With hybrid DFT (HSE06), we obtain for the (010) surface of N6OP4 [Pnnm, #58] (film 10.3 angstroms in thickness) a computed minimum direct band gap of 4.028 eV.